Crystal & Space group & Case & Theory & Calculated band-gap energy [eV] \\
\hline
W$_2$ZrPd$_4$Ge$_2$Si$_2$ & Immm, orthorhombic & - & HSE06 & 0.00 \\
C$_4$H$_6$Se$_4$ & P2$_1$/c, monoclinic & lattice fixed to that of C$_4$H$_6$S$_4$ & r2SCAN+rVV10 & 0.33 \\
Cu3AsCl3 & Pm & - & LDA & 0.00 \\
HfSn3O8 & P2 & - & WC & 2.27 \\
Zr$_2$Nb$_2$B$_3$ & C2/m, monoclinic & lattice fixed to that of Zr$_2$Nb$_2$C$_3$ & HISS & 0.00 \\
GeTeF6 & R-3 & - & r²SCAN & 1.67 \\
CCl2F2 & Fdd2 & at 1 GPa & HSE06+D3 & 7.56 \\
SrBiCuS$_2$Se & Cmcm, orthorhombic & - & HSE06 & 2.19 \\